PBEsol on r²SCAN+rVV10 geometries gives a ferroelectric Pca2_1 Hf0.5Zr0.5O2(001) film sandwiched between Hf-terminated HfN(111) electrodes under short-circuit conditions (8 cation planes thick, ordered alloy, rock-salt HfN strained to fit the film, abrupt single-domain model, polarization counted from cubic fluorite, polarized from bottom to top, with one O moved from the film's outermost layer into the electrode at the bottom interface, one per 79 Å², neutral cell) (remark: the same calculation in r2SCAN+rVV10 missed its lab check; the electrode is strained by up to 5.3%; the film became distorted at an interface) an O transfer energy from the film into the electrode of 6.62 eV.
RPBE on r²SCAN+rVV10 geometries predicts that a ferroelectric Pca2_1 ZrO2(001) film sandwiched between O-terminated IrO2(100) electrodes under short-circuit conditions (8 cation planes thick, rutile IrO2 strained to fit the film, single domain, polarization counted from cubic fluorite, polarized from bottom to top, with one O moved from the film's outermost layer into the electrode at the top interface, one per 80 Å², neutral cell) (remark: the same calculation in r2SCAN+rVV10 missed its lab check; an electrode reconstructed; the film didn't stay uniform, so its phase and any polarization are only the starting ones) has an O transfer energy from the film into the electrode of 5.59 eV.